formula & symmetry & system & functional & elastic strain energy [meV per atom] & tension-positive uniaxial stress [GPa] \\
\hline
Ni2Fe3 & No. 12 & -0.75% strain applied along the [001] axis & PET-OMat-S (machine-learned potential) & 0.585 & -2.282 \\